compound, space group, theory, no(589 nm), refractive index along the c axis at 589 nm
Na3Tl3CaCl8, R-3m, r²SCAN+rVV10 shifted to the HSE06 gap, 1.83, 1.89